Computed values

crystal & case & functional & remark & result \\
\hline
amorphous SiO$_{2}$ surface bearing 1.4 free OH groups per square nanometer & etch step (*O)2Si(OH)2 + H2O(g) + H2O(g) → (*O)Si(OH)3 + *OH + H2O(g) (H2O breaking the Si-O back bond, with a second H2O as the proton's relay; once the site has reacted with 1 H2O), at the Si that starts bonded to O at 1.61, O at 1.62, O at 1.63 and O at 1.63 Å, whose 1.63 Å bond breaks, 1.45 nm² cell & r2SCAN+rVV10 & not checked against measurements; a better way to the gas may need less; one patch of a glass that a learned potential made; one site of one small amorphous model; the surface is metastable, as it has a lower form & energy required to desorb the volatile reaction product 0.50 eV \\
Si(111), with one OH on each top Si atom & ordered monolayer of the silanetriol C4H12O3Si (O-H* + R-Si(OH)3 → O-Si(OH)2R* + H2O, R = butyl) & BEEF-vdW on rev-vdW-DF2 geometries & not checked against measurements; the silanes aren't cross-linked; a small difference, which magnifies errors & ΔE per added molecule (3.13 → 3.91 molecules/nm², ΔE < 0 favorable) -0.4 eV \\
F/AlN(0001) at θ = 0.75 F per surface Al & Cl atom (bonded to Ti, and to Al of the surface; one of 2 alike) of intact adsorbed TiCl4, coverage 1.00 per nm² & PBEsol ΔSCF on r2SCAN+rVV10 geometries & not checked against measurements; the slab has an unscreened polarization field; a bond of the surface opens & E$_{B}$(Cl 2p3/2) − E$_{B}$(Cl 2p3/2, Cl bonded to Ti in TiCl$_{4}$ gas) -0.53 eV \\
Ni substituting for Ir at the Σ3 (112)[1-10] symmetric tilt grain boundary in CsCl-type IrAl & one solute atom per 0.88 nm² & RPBE & not checked against measurements & lowest segregation energy, referenced to a substitutional site in bulk IrAl (negative values favour segregation) -0.29 eV \\
a-InGaZnO (In:Ga:Zn = 1:2:1) & In atom (bonded to 5 O at 2.06 to 2.39 Å), defect-free, quenched sample 6 & HSE06 on r2SCAN geometries & such values missed their lab check, which had only other elements; a learned potential made the glass & quadrupole coupling constant C_Q of ¹¹⁵In -343 MHz \\
Ge-doped rocksalt Zn$_{0.67}$Mg$_{0.33}$O with Ge on 4.17% of cation sites and charge-compensating cation vacancies on 4.17% & stress-free, one quasi-random Zn28Mg16Ge2O48 cell & r2SCAN & the same calculation in r2SCAN+rVV10 missed its lab check & energy above the wurtzite phase 4.2 meV per formula unit \\
bare monoclinic HfO2(001) & intact adsorbed WF6, coverage 0.95 per nm² & r2SCAN on r2SCAN+rVV10 geometries & the surface is metastable, as it has a lower form; at best metastable, as a reacted form is lower; a bond of the surface opens & vacuum level with the adsorbate relative to that of the adsorbate-free surface 0.24 eV \\
the gas-phase insertion Pt(MeCp)(CH3)3 + SiF2 → Pt(SiF2CH3)(MeCp)(CH3)2 & - & ωB97X-D3(BJ) & - & reaction entropy change ΔS at 298 K and a pressure of 1 bar -177.8 J/(mol K); ΔZPE_rxn 7.8 kJ mol⁻¹ \\
bare β-Si3N4(10-10) & Si atom (in SiH3; bonded to 3 H, and to N of the surface) of reacted SiH4 (split into SiH3 (on N) and H (on Si)), coverage 0.76 per nm² & r2SCAN ΔSCF on r2SCAN+rVV10 geometries & not checked against measurements; other products may be lower & Si 2p3/2 chemical shift referenced to the silicon atom bonded to 4 H in the free SiH$_{4}$ molecule -0.59 eV; initial-state contribution to the silicon 2p3/2 chemical shift from silicon with 4 bonded hydrogen neighbours in SiH$_{4}$ vapour 0.93 eV; final-state effect on the Si 2p3/2 core-electron binding energy shift from Si bonded to 4 H in gaseous SiH$_{4}$ -1.52 eV \\
reaction Al(CH3)(Cp)* → Al(Cp)* + CH3* on Al/Cu-terminated η2-CuAl(001) (axes b < c < a) & - & harmonic transition-state theory on r2SCAN+rVV10//rev-vdW-DF2 & the same calculation in rev-vdW-DF2 missed its lab check on barriers & 200 °C forward rate constant, log10(k/s⁻¹) 10.2; 300 °C forward rate constant, log10(k/s⁻¹) 10.9; 400 °C forward rate constant, log10(k/s⁻¹) 11.4; log10(k$_{rev}$/s⁻¹) at 300 °C, per site at unit coverages 9.8 \\
β-gallium oxide & substitutional Sr on the Ga site (SrGa), charge 0, spin 1/2, on the Ga site with 6 O at a mean 2.00 Å, about C1 symmetry, nucleus: Ga with 6 O at 1.93 to 2.09 Å, 2.09 Å from the atom with the most spin & PBEsol on HSE06 geometries & a lower, rearranged state exists; the isotropic part lacks core polarization & gallium-69 contact hyperfine constant -26.0 MHz; dipolar hyperfine coupling T(⁶⁹Ga) (A∥ = A$_{iso}$ + 2T) 0.45 MHz \\
SiH$_{2}$I$_{2}$(ads) → SiHI$_{2}$(ads) + H(ads) on WSi$_{2}$(112) (tetragonal, Si termination, Cl precoverage 8.0 nm⁻²) & 1.24 nm² cell & optB88-vdW//rev-vdW-DF2 & the same calculation in rev-vdW-DF2 missed its lab check on clean surfaces' barriers; the layer has a lower arrangement that the search missed; the surface itself rearranges; counts from the reactant's rearranged layer; the top may be too high, as its layer is in a higher form than the reactant's; may include a further rebuilding of the surface; no saddle was found on the path & barrier along the proposed path, relative to the gas-phase reactant 0.79 eV; change in energy of the proposed path's highest point on going from the clean to the covered surface, both measured from the gas 1.28 eV \\
Si/Ti-terminated (0001) face of Ti$_{5}$Si$_{3}$ with one iridium atom substituted at a top-layer silicon site & - & RPBE on rescaled rev-vdW-DF2 geometries & the same calculation in rev-vdW-DF2 missed its lab check on pure metals & substitution energy of Ir for Si relative to bulk Ir and bulk Si 0.45 eV \\
rhombohedral lanthanum aluminate & H–H complex (H$_\text{i}$–H$_\text{i}$), charge +2, Ci symmetry & PBEsol at r2SCAN's lattice & - & 2nd shortest d(H–O) at the defect 1.000 angstrom; H···O distance from the other of the defect's two H atoms to the nearest acceptor it faces 1.8 angstrom; smallest bond length r(H–O) at the defect centre 1.000 angstrom; H···O separation between one of the defect's two hydrogen atoms and the nearest acceptor it points towards 1.796 angstrom \\
SnSSe on PtSe$_{2}$ with the S plane at the interface (S-Sn-Se upward), AbC BcA stacking & sites lettered from the bottom, anions in capitals, strained to a common lattice & r2SCAN+rVV10 & not checked against measurements & calculated E$_{g}$ 0.62 eV \\
interstitial B at the (211) twin boundary in C11b MoSi2 & most stable interstitial site, one solute atom per 0.85 nm² & r2SCAN & not checked against measurements & segregation energy from the MoSi$_{2}$ lattice interior, interstitial reference site (negative = stable segregation) -1.21 eV \\